Formula	Space group	System	Method	E_vac − E_F [eV]
Rh3Cu	P-6m2	(11-20) surface plane, film 8.0 angstroms in thickness	r²SCAN+SOC	4.46